DFT results

When CuAuAl2S4 (space group I-42m) is calculated with r2SCAN shifted to the HSE06 gap, the calculated absorption onset energy minus bandgap is 0.05 eV, the lowest photon energy with direct absorption coefficient α_dir ≥ 10 μm⁻¹ is 3.64 eV, the α_dir(589 nm) is 0.00 per μm and the photovoltaic efficiency limit of a 0.5 μm film from direct optical transitions is 17.1 %.
When strontium mononitride (SrN) (space group C2/m) is calculated with r2SCAN shifted to the HSE06 gap, the calculated absorption onset energy minus bandgap is 0.15 eV, the lowest photon energy with direct absorption coefficient α_dir ≥ 10 μm⁻¹ is 1.25 eV, the α_dir(589 nm) is 18 per μm and the photovoltaic efficiency limit of a 0.5 μm film from direct optical transitions is 27.1 %.
When Ba4Bi2S (space group C2/m) is calculated with r2SCAN+rVV10 shifted to the HSE06 gap, the calculated absorption onset energy minus bandgap is 0.19 eV, the lowest photon energy with direct absorption coefficient α_dir ≥ 10 μm⁻¹ is 1.38 eV, the α_dir(589 nm) is 18 per μm and the photovoltaic efficiency limit of a 0.5 μm film from direct optical transitions is 22.3 %.
We ran r2SCAN+rVV10 shifted to the HSE06 gap on selenium (Se) (space group C2/m) and found that its calculated absorption onset energy minus bandgap is 0.32 eV, its lowest photon energy with direct absorption coefficient α_dir ≥ 10 μm⁻¹ is 1.24 eV, its α_dir(589 nm) is 67 per μm and its photovoltaic efficiency limit of a 0.5 μm film from direct optical transitions is 21.3 %.